{"compound": "vacuum-separated ZrO2 (001) slab containing 4 cation planes and constructed from the non-centrosymmetric orthorhombic structure (space group Pca2_1)", "system": "polar axis c, with 1 × (F⁻ added on the positive face and O replaced by F on the negative face) per 27 Å² cell", "method": "r²SCAN+rVV10", "remark": "not checked against measurements", "average bond length d_avg of F coordinated to 2 metal atoms at the surface with negative polarization charge [Å]": 2.16, "avg. F Bader charge (bound to 2 cations, negative polar face) [e]": -0.77, "average bond length d_avg of O coordinated to 2 metal atoms at the surface with negative polarization charge [Å]": 1.99, "avg. O Bader charge (bound to 2 cations, negative polar face) [e]": -1.20, "average bond length d_avg of O coordinated to 3 metal atoms at the surface with negative polarization charge [Å]": 2.18, "avg. O Bader charge (bound to 3 cations, negative polar face) [e]": -1.35}
{"compound": "free-standing HfO2 slab (parent phase: monoclinic P21/c, orientation: (010), cation layers: 6)", "system": "with 1 × (O replaced by 2 F) on each face per 26 Å² cell", "method": "r²SCAN+rVV10", "remark": "not checked against measurements", "average metal–fluorine bond distance for surface F bonded to 2 cations [Å]": 2.11, "⟨q_Bader⟩ of surface F_2c [e]": -0.74, "average metal–oxygen bond distance for surface O bonded to 2 cations [Å]": 1.97, "⟨q_Bader⟩ of surface O_2c [e]": -1.19, "average metal–oxygen bond distance for surface O bonded to 3 cations [Å]": 2.14, "⟨q_Bader⟩ of surface O_3c [e]": -1.32}
{"compound": "free-standing Hf0.5Zr0.5O2 slab (parent phase: monoclinic P21/c, orientation: (-101), cation layers: 8)", "system": "Hf and Zr in alternate planes, with 3 × (O replaced by 2 F) on each face per 35 Å² cell", "method": "r²SCAN+rVV10", "remark": "not checked against measurements", "mean bond length of F bound to 2 cations (inside the film) [Å]": 2.20, "mean Bader charge of F bound to 2 cations (inside the film) [e]": -0.79}